Calculated properties

With DD-PBE0, we obtain for interstitial H in amorphous In-W oxide (In:W = 14:1) (mean over sites) (remark: a learned potential made the glass; not checked against measurements; leaves out levels buried in the valence band, so may be too shallow; some of its traps are shallow in r2SCAN, and may ionise in a larger cell) an E_KS − E_CBM of the filled defect level, charge -1, hydroxyl plus two trapped electrons of -1.16 eV.

Calculations on zb-Zn0.67Mg0.33O:Ca with Ca on 8.33% of cation sites (fully relaxed, single Zn28Mg16Ca4O48 SQS) with r2SCAN+rVV10 (remark: not checked against measurements) yield an a-axis lattice constant of 4.590 Å.

Calculations on an O atom (bonded to 2 Ga and 1 Zn; 3.62 Å from the defect) at an O vacancy (charge +2; the missing O was bonded to 3 Ga; nearest metals Ga at 2.6 Å, Ga at 2.7 Å, Ga at 2.8 Å, Ga at 3.0 Å and Ga at 3.4 Å) in a-GaZnO (Ga:Zn = 5:1) with HSE06 on r2SCAN geometries (remark: such values missed their lab check; a learned potential made the glass) yield a ¹⁷O quadrupole coupling constant (C_Q) of 4.90 MHz.

Calculations on the band of the Ga-C stretch of CH3 bonded to Ga (one mode per cell) at the reacting site before the step AlMe2* → AlMe* + Me* (earlier: AlMe3 monomer dissociates at its bond to Me) on a-InGaZnO4, bare surface (computational cell 1.2 nm² in area) with GGA-PBEsol (remark: such values missed their lab check in r2SCAN+rVV10; one small patch, and a learned potential made the glass) yield a wave number (harmonic) of 577 cm^-1.

With DD-RSH-CAM, we obtain for cadmium on the zinc site (Cd_Zn) in cubic ZnSe a minimum Cd–Se interatomic distance in charge state 0 of 2.57 Å and an off-center distance of the Cd dopant, charge state 0 of 0.04 Å.

Calculations on a hafnium–sulfur defect pair (Hf_Si–S_O) in low quartz (SiO2) (charge -1, spin 1/2, about C1 symmetry, nucleus: O with 2 Si at 1.60 to 1.64 Å, 3.46 Å from the atom with the most spin) with r2SCAN on HSE06 geometries (remark: this charge is never the stable one) yield a C_Q(¹⁷O) of -5.00 MHz and an atomic spin population (Voronoi partitioning) of 0.068 electrons.

With B3LYP-D4/C-PCM, we obtain for the aqueous cleavage of the Si-O bond of Si(OH)3-OPO(OH)2 (a cluster model of phosphosilicate glass) by HF with HCl (3 further explicit waters, etchant at 1 mol/L, its parts already together, associative path) (remark: this method missed its lab check) a Gibbs free energy increase at 25 °C between the two points that define the ωB97M-V barrier of 51.1 kJ/mol.

With optB88-vdW//rev-vdW-DF2, we obtain for SiBr4 adsorbed on Si-terminated Mo3Si(110) precovered with 11.8 Si per nm² (1.35 nm² cell) (remark: the same calculation in rev-vdW-DF2 missed its lab check on clean surfaces) an adsorption energy, with more negative values meaning stronger binding of -0.70 eV.

With r²SCAN, we obtain for a Zn atom (neighbours O at 1.97, 2.00, 2.16 and 2.17 Å; H at 1.76 Å; nearest metal Zn at 2.66 Å; 1.76 Å from the defect) at an O vacancy holding one H (charge -1; as H on metal; the missing O was bonded to 2 In and 2 Zn; nearest metals Zn at 1.9 Å, In at 1.9 Å, Zn at 2.4 Å, In at 2.6 Å and Zn at 3.0 Å) in a-InZnO (In:Zn = 1:2) (remark: not checked against measurements; a learned potential made the glass; it may ionize in a larger cell; metals trap two of the electrons, and in HSE06 such forms are almost never as stable as charge +1; without the cell's charged background, about 0.2 eV higher per unit of positive charge; with the core hole its sign may differ) an initial-state Zn 1s core-level shift (CLS) from the mean Zn binding energy in the defect-free film of 0.15 eV and a change in the atom's initial-state Zn 1s binding energy on introducing the defect of 0.37 eV.

With r²SCAN, we obtain for wurtzite AlN with Mg on 16.7% of the cation sites and Si on 16.7% of the cation sites ((0001) film at +2% biaxial strain, one quasi-random Al32Mg8Si8N48 cell, uniform polarization reversal through the layered hexagonal structure) (remark: not checked against measurements) a barrier height for polarization switching of 307.1 meV per formula unit, an energy of the switched state referenced to the as-built state, dopants staying on the same sites of 1.2 meV per formula unit and a spontaneous polarisation along c, taken as half the switched charge of 125.1 μC/cm2.

Calculations on an As atom (bonded to 3 H, and to Zr of the surface) of intact adsorbed AsH3 on (-111)-oriented monoclinic ZrO2 after surface hydroxylation (4.5 × 10¹⁴ OH/cm² in bridging sites) (0.75 nm⁻² coverage) with r2SCAN ΔSCF on r2SCAN+rVV10 geometries (remark: not checked against measurements) yield an E_B(As 3d5/2) − E_B(As 3d5/2 of As bonded to 3 H in gas-phase AsH3) of -0.95 eV, an As 3d5/2 initial-state shift vs. As bound to 3 H in AsH3(g) of 0.53 eV and an electronic relaxation part of the arsenic 3d5/2 XPS shift, referenced to As attached to 3 H in AsH3 vapour of -1.48 eV.

With RPBE//rev-vdW-DF2, we obtain for the heterogeneous reaction Co(CH2CHCH2)(CO)3(gas) + 3 O3(gas) → Co(solid) + 6 CO2(gas) + 5/2 H2(gas) (remark: this method missed its lab check, putting depositions too far uphill) a reaction energy (electronic) of -23.20 eV, a reaction free energy ΔG(T = 200 °C, p_i = 1 bar for each gas) of -25.90 eV, a reaction free energy ΔG(T = 300 °C, p_i = 1 bar for each gas) of -26.40 eV and a reaction free energy ΔG(T = 400 °C, p_i = 1 bar for each gas) of -26.91 eV.

Calculations on one He atom on free-standing graphene with a divacancy rebuilt as three pentagons and three heptagons with rev-vdW-DF2 on r2SCAN+rVV10 geometries (remark: r2SCAN+rVV10 missed its lab check on the few such cases measured; partly strain, at r2SCAN+rVV10's lattice constant) yield an energy at the translocation transition state relative to the isolated gas species and membrane of 4.79 eV and an energy barrier E_b for crossing the membrane from the physisorption well of 4.81 eV.

With DD-PBE0 on HSE06 geometries, we obtain for Ga on Al's site next to a vacancy of O in α-Al2O3 in R-3c (charge -1, spin 1/2, about C1 symmetry, nucleus: O with 4 Al at 1.85 to 2.01 Å, 2.95 Å from the atom with the most spin) a ¹⁷O A_iso of -38.6 MHz, a ¹⁷O anisotropic HFCC A_aniso (A∥ = A_iso + 2A_aniso) of -4.01 MHz, a C_Q(¹⁷O) of 2.44 MHz and an atomic spin population (Voronoi partitioning) of 0.033 electrons.

With r2SCAN+rVV10, we obtain for B1-phase Zn0.67Mg0.33O with Sn occupying 4.17% of the cation sites and 4.17% of the cation sites vacant for charge compensation (fully relaxed, single Zn28Mg16Sn2O48 SQS) (remark: this method missed its lab check) an energy above the wurtzite phase of -46.2 meV per formula unit.

With B3LYP-D4/C-PCM with no outer waters, we obtain for aqueous [Ag(C3H3O4)(H2O)2] (distorted T-shaped, singlet, ligand bound by 1 carboxyl O, protonated at carboxyl O; ligand, in any protonation state: malonate) an O–H bond length of the H with the most positive partial charge of 0.971 Å, a zero-point vibrational energy of 292.6 kJ/mol and a coordination number of Ag of 3.

Calculations on V_O near the a-HfO2/a-SiO2 interface (depth in a-SiO2 = 1.5 Å, relative to interface 1) with HSE (remark: one site in one model; shallow levels aren't counted; the carrier is trapped on other atoms nearby) yield a stable charge state at the VBM of amorphous HfO2 of 2 e and a q at E_F = E_CBM of amorphous HfO2 of -2 e.

With r2SCAN on HSE06 geometries, we obtain for a lithium–sulfur defect pair (Li_Ga–S_O) in beta-Ga2O3 (charge -1, spin 1/2, on the Ga site with 4 O at a mean 1.84 Å and the O site with 3 Ga at a mean 1.91 Å, about Cs symmetry, nucleus: S with 2 Ga at 2.30 Å and 1 Li at 2.37 Å, part of the defect and with the most spin) (remark: this charge is never the stable one) a ³³S quadrupolar coupling constant C_Q of -31.8 MHz and an atomic spin population (Voronoi partitioning) of 0.696 electrons.

Calculations on a gallium–oxygen defect pair (Ga_In–O_i) in bixbyite In2O3 in Ia-3 (lowest formation energy configuration for each q) with HSE (remark: not checked against measurements) yield a relaxation volume ΔV_rel of the +2 charge state, Fermi energy at the valence band edge of 6.8 Å³, an Ω_rel for q = +2 with E_F at the conduction-band minimum of 18.6 Å³, a lower bound over defect orientations of the formation energy change per unit tensile biaxial strain in the (001) plane, charge +2, Fermi level at VBM of -145 meV/%, a max. slope of formation energy vs. (001) biaxial tensile strain across orientational variants of the defect, q = +2, E_F = VBM of 61 meV/%, a strain sensitivity of the defect formation energy under [110] uniaxial tensile stress, signed minimum over orientations (q = +2, Fermi level at VBM) of -69 meV/% and a formation energy change per unit tensile strain under [110] uniaxial stress, highest value over orientations, q = +2, E_F at the valence band maximum of 42 meV/%.

With r²SCAN, we obtain for Cl bound to the Ta vacancy in hexagonal tantalum silicide (TaSi2) in P6_222 (Cl coordinated by 5 Si and 1 Ta, vacancy formation energy included, Cl referenced to Cl2 gas and removed Ta to elemental Ta) (remark: not checked against measurements) an energy of solution ΔE_sol (ZPE not included) of 5.89 eV and a ZPE-corrected solution energy of 5.92 eV.

Calculations on aqueous Ga-As scission with HF as the etching species (Ga(OH)2(H2O)-AsH2 cluster for GaAs) (no further explicit solvent waters, etchant at 1 M, metal binds the new group first) with r2SCAN-D4/SMD//B3LYP-D4 (remark: this method missed its lab check; the change with temperature is unreliable; the metal has fewer neighbors than in many solids, so may react far more easily than its film; the metal may hold too few waters; ωB97M-V's barriers on metals are below measured ones) yield a log₁₀(k_TST/s⁻¹) per bond (80 °C, [etchant] = 1 M) of 1.9.

With r2SCAN on HSE06 geometries, we obtain for a fluorine–nitrogen defect pair (F_O–N_O) in orthorhombic hafnium oxide (HfO2) in Pca2_1 (charge +1, spin 1/2, on the O site with 3 Hf at a mean 2.10 Å and the O site with 3 Hf at a mean 2.10 Å, about C1 symmetry, nucleus: Hf with 1 N at 2.10 Å and 6 O at 2.13 to 2.22 Å, 2.1 Å from the atom with the most spin) (remark: the electron may be partly the host's own) an atomic spin population (Voronoi partitioning) of -0.004 electrons.

With ωB97M-V/SMD//B3LYP-D4, we obtain for the fourth transition state in the aqueous cleavage of the Si-O bond of Si(NH2)3-OSiH3 (a cluster model of silicon oxynitride) by HO2⁻ (keeping its O-O bond) (3 further explicit waters, etchant at 1 mol/L, associative path; at this point: Si-O breaks) a Wiberg bond index of the Si–O bond to the leaving group of 0.16, an IAO partial charge of the central Si of 1.72 e and an IAO charge on the leaving O of -1.04 e.

With r2SCAN+rVV10//rev-vdW-DF2, we obtain for the bond-breaking step that turns adsorbed CH3C into adsorbed CH2C plus hydrogen adatom on Hf/N-terminated HfN(100) (remark: the same calculation in rev-vdW-DF2 missed its lab check) an E_TS − E_IS, with the adsorbed reactant as initial state of 0.67 eV.

With HSE, we obtain for missing N atom near the interface of an Al2O3 film on Al0.25Ga0.75N(0001) (depth 1.5 Å in the Al0.25Ga0.75N, Ga-polar (0001) face against Al2O3, interface 1) (remark: one site in one model; the defect moves or rebonds away from this site; includes a wider rearrangement of the stack; an unsure charge correction; this method missed its lab check) a thermodynamic charge transition level ε(+3/+1) referenced to the Al0.25Ga0.75N valence band maximum of 2.37 eV.

Calculations on cobalt in an interstitial position (Co_i) in zircon-type ZrSiO4 (dopant-favourable growth limit, μ_Co − μ_Co(elemental) = 0 eV) with r2SCAN with HSE06 band edges (remark: a lower state may be missing; an unsure finite-size correction; not checked against measurements) yield an energy of formation for net charge +3 with the electron chemical potential at the VBM of -5.07 eV.

Calculations on thermal ALD of CuAl on Al/Cu-terminated η2-CuAl(001) (axes b < c < a) from Cu(P(CH3)3)(acac), then AlH3(N(CH3)3) (doses: 10 Pa for 2 s then 100 Pa for 10 s, with 5 s purges, acac: acetylacetonate) with a mean-field microkinetic model on rev-vdW-DF2 (worse than guessing on published processes) (remark: this model missed its lab check; growth from the precursor alone may be false; the model has no sink for the precursor's carbon, so any that stays limits growth; saturation is unsure, as dense layers rebuild the surface; by-products leave only because the model's crowding weakens their binding; the cycles deposit an excess of the co-reactant's metal, off the film's composition, with solid Al2O3 favoured; the co-reactant alone keeps depositing its own metal) yield a net Al deposition per ALD cycle at 100 °C of 410 atoms/nm², a net Cu deposition per ALD cycle at 100 °C of 2.5 atoms/nm², a net Al deposition per ALD cycle at 200 °C of 88000 atoms/nm², a net Cu deposition per ALD cycle at 200 °C of 2.3 atoms/nm², a net Al deposition per ALD cycle at 300 °C of 3e+06 atoms/nm² and a net Cu deposition per ALD cycle at 300 °C of 3.0 atoms/nm².

With optB88-vdW//rev-vdW-DF2, we obtain for AlH(CH3) adsorbed on Al-terminated θ-CuAl2(001) precovered with 2.2 Me-amd per nm² (1.83 nm² cell, Me-amd: N,N'-dimethylacetamidinate) (remark: the same calculation in rev-vdW-DF2 missed its lab check on clean surfaces; the layer has a lower arrangement that the search missed) a reaction energy for formation from Al(s) and CH4(g) of -0.44 eV.

Calculations on an O vacancy near the interface of amorphous Al2O3 on SnO(001) (3.8 Å into the amorphous Al2O3 from interface 2, at a site bonded to 3 Al) with HSE06+D3(BJ) (remark: one site in one model; this method missed its lab check) yield an a_iso (27Al, atom with the most spin, q = +1) of 686.1 MHz.

Calculations on fluorite PtAl2(110) roughened by 0.5 monolayer of its own atoms on random lattice sites (arithmetic mean, n = 2 samples, simulation cell 148 Å² in area) with PBEsol + spin-orbit coupling + Boltzmann transport (remark: the same calculation in r2SCAN missed its lab check on pure metals) yield a diffuse scattering fraction 1 - p (0 for specular scattering) of 0.748, a Δρ·d per surface, thick-film limit, averaged over current directions of 11.56 μΩ cm nm, a resistivity size-effect coefficient per surface, Δρ × t, thick-film limit, transport along [1-10] of 11.16 μΩ cm nm and a resistivity size-effect coefficient per surface, Δρ × t, thick-film limit, transport along [001] of 11.95 μΩ cm nm.

With ωB97X-D3(BJ), we obtain for gaseous AsMe2(NHtBu)⁺ (doublet, cation of: (tert-butylamino)dimethylarsine) a Hirshfeld spin pop. per CH3 ligand (max) of 0.10 and a tert-butylamido ligand spin population (Hirshfeld) of 0.39.

With HSE06-D3(BJ)//r2SCAN+rVV10, we obtain for the reaction O-Zr(NEtMe)3* + H2O → O-Zr(NEtMe)2(OH)* + HNEtMe (co-reactant's ligand exchange; following O-H* + Zr(NEtMe)4 → O-Zr(NEtMe)3* + HNEtMe; the grafted Zr is bonded to one O and one OH of the surface) on amorphous Ta2O5 with a surface OH concentration of 4.7 per nm² (slab model with a 1.27 nm² lateral cell) (remark: r2SCAN+rVV10 missed its lab check on barriers; a barrierless path may exist; a higher saddle may lie on the way; a lower path may exist; one patch of a glass that a learned potential made; other bonds change too; the path ends above the lowest product, and the step's own rise may be far lower; the saddle covers only a later part of the step) an overall barrier height, largest energy difference between any state and a later, higher one, counting desorption of 0.99 eV.